HfS2, P-3m1 phase, with 2.08% of S replaced by Br (6.2 × 10^20 cm^-3), bulk, neutral dopants in a periodic supercell, pristine r2SCAN+rVV10 lattice constants, 3m site symmetry by r²SCAN+rVV10 (remark: not checked against measurements) → average distance from Br to its nearest neighbors 2.804 Å, Br displacement from the substitutional site 0.17 Å, average bond length of the replaced host atom before doping 2.539 Å